| Compound | Symmetry | Functional | Remark | ΔHf [eV/atom] |
|---|---|---|---|---|
| AgCu3 | P4/mmm | hybrid DFT (HSE06) | doubtful: it includes the strain energy of another functional's geometry | 0.06 |
| orthorhombic ScIn3GaN5 | Imm2 | hybrid DFT (HSE06) | doubtful: it includes the strain energy of another functional's geometry | -0.37 |
| HfZr2Co9 | R-3m | PET-OMat-S (machine-learned potential) | - | -0.27 |
| orthorhombic Ti5In | Cmmm | OFR2 | doubtful: it includes the strain energy of another functional's geometry | -0.10 |
| tetragonal Ni5GaSe2 | I4/mmm | vdW-DF-cx | doubtful: it includes the strain energy of another functional's geometry | -0.29 |
| Cd2Zn8Se3S5Te2 | C2 | DFT (PBEsol) | - | -0.62 |
| CsRbAg2S6 | C2 | DFT (PBEsol) | - | -0.45 |
| monoclinic Mg3HfTi2N6 | C2/m | r2SCAN+SOC | doubtful: it includes the strain energy of another functional's geometry | -1.58 |
| rhombohedral Ba2Pd6SiAs | R-3m | r2SCAN+SOC | doubtful: it includes the strain energy of another functional's geometry | -0.74 |
| RbGaF3 | P-1 | hybrid DFT (HSE06) | doubtful: it includes the strain energy of another functional's geometry | -2.69 |
| monoclinic Sr4SiGe3F4 | Pm | DFT (PBEsol) | - | -2.18 |
| TiNi2Cu | P4/mmm | DFT (PBEsol) | - | -0.31 |